Calculated properties

compound; system; theory; remark; average distance from the Mg adatom to its bonded host neighbors [Å]; avg. Mg-host bond distance (top-layer site) [Å]
clean InAs(110); reaction Mg (adatom) + In (top layer) → Mg (top layer) + In (adatom) (incorporation of an adatom), 1.57 nm² cell; r2SCAN+rVV10; includes a rearrangement of the surface; 2.67; 2.61